Calculated properties

Formula & Symmetry & Functional & Lowest Γ-point phonon frequency excluding acoustic modes (imaginary reported as negative) [1/cm] \\
\hline
gamma-InSe & R3m & rVV10 & 37.55 \\